Calculations on eitelite Na2Mg(CO3)2 with DFT (r2SCAN) yield an elastic modulus c11 of 186 GPa, an elastic modulus c12 of 49.2 GPa, an elastic modulus c13 of 34.0 GPa, an elastic modulus c33 of 108 GPa, an elastic modulus c44 of 25.3 GPa and an elastic modulus c14 of -12.9 GPa.
With hybrid DFT (HSE06), we obtain for BaFe3(CO3)4 in No. 146 a calculated smallest direct gap of 3.81 eV.
With DFT (r2SCAN), we obtain for Cu3Au-type ZrIr3 a mean Bader basin volume V_Bader of Zr of 10.9 Å³ and a mean Bader basin volume V_Bader of Ir of 17.0 Å³.
Calculations on Ba3Fe2ZrO9 in No. 164 with r2SCAN+U yield a first-neighbor distance r(Fe–O) of 1.95 angstrom, a first-neighbor distance r(Zr–O) of 2.09 angstrom and a first-neighbor distance r(Ba–O) of 2.81 angstrom.